DFT results

The (110) surface plane of K$_{6}$Cl$_{5}$Br (No. 10) (7.9 Å thick) was studied in DFT-HSE06, where its calculated band gap E$_{g}$ equals 4.52 eV.
A sheet of P2Se3 (P21/c) (1 layer) was studied in PBE+D4, where its calculated band gap E$_{g}$ equals 1.81 eV.
A (110) surface slab of MgO (roughly 10 angstroms thick) was studied in WC, where its calculated band gap E$_{g}$ equals 2.11 eV.
Sc$_{4}$InGa$_{3}$N$_{8}$ (No. 10) was studied in r2SCAN0, where its calculated band gap E$_{g}$ equals 2.86 eV.
Within DFT-HSE06, the (11-20) surface of Nb3VC2 (P3m1) (6.2 Å film) (remark: doubtful: the step to a band edge, which was taken from another method's bands, may not hold here) is found to have a calculated band gap E$_{g}$ of 0.24 eV.
Within DFT (LDA), Li2AgAu5 (C222) is found to have a calculated band gap E$_{g}$ of 0.00 eV.
Within DFT-PBEsol, the (11$\bar{2}$0) surface plane of AlNbN$_{2}$ (No. 166) (7.2 Å thick) is found to have a calculated band gap E$_{g}$ of 0.00 eV.
Within PBEsol+D3(BJ), the (110) surface of half-Heusler LiCdAs (F-43m) (11.2 Å film) is found to have a calculated band gap E$_{g}$ of 0.33 eV.
Within PBE+D3(BJ), Bi$_{2}$Sb$_{2}$Se$_{3}$TeS$_{2}$ (No. 6) is found to have a calculated band gap E$_{g}$ of 0.17 eV.
Within PBE+D3(BJ), the (11$\bar{2}$0) surface plane of ordered Hg$_{0.5}$Zn$_{0.5}$S (No. 160) (4.0 Å thick) is found to have a calculated band gap E$_{g}$ of 1.88 eV.
Within HSE06@PBE, the (100) surface plane of ordered Mg$_{0.5}$Zn$_{0.5}$F$_{2}$ (No. 65) (9.7 Å thick) is found to have a calculated band gap E$_{g}$ of 6.88 eV.
Within DFT-PBE, the (010) surface of Nb6AsP5 (Imm2) (15.0 Å film) is found to have a calculated band gap E$_{g}$ of 0.00 eV.
The (0001) surface plane of TaGe$_{2}$ (No. 180) (11.3 Å thick) was studied in DFT-r2SCAN, where its calculated band gap E$_{g}$ equals 0.00 eV. Experimentally, bulk TaGe2 (C40, P6222) has a band gap of 0 eV (a metal, no gap).
A 2D form of ZrSSe (No. 12) (layer count 1) was studied in HSE06@PBE, where its calculated band gap E$_{g}$ equals 1.52 eV. When ZrSSe (P-3m1) is measured, the band gap is 1.46 eV (single crystal, n-type, approximate).
Within DFT-HSE06, a 2D form of GeSSe (No. 156) (2-layer-thick film) (remark: doubtful: the step to a band edge, which was taken from another method's bands, may not hold here) is found to have a calculated band gap E$_{g}$ of 0.57 eV.
FeW (No. 221) was studied in DFT-PBEsol, where its calculated band gap E$_{g}$ equals 0.00 eV.